Calculated properties

Within r2SCAN+rVV10, the Wulff shape of monoclinic (P21/c) HfO2 (bare, built from the faces (-101), (-111), (001), (010), (011), (100), (101), (110), (111)) (remark: not checked against measurements) is found to have an area share of the (011) faces of 1 %, an area share of the (110) faces of 3 % and an area share of the (101) faces of 0.0 %.